Simulation summary

[r2SCAN (VASP)] SiC (No. 216), Te_Si at the ISF on the (111) plane, charge state 0 (remark: the charge may not stay on the guest): relaxation volume (far from the fault) = 7.9 Å³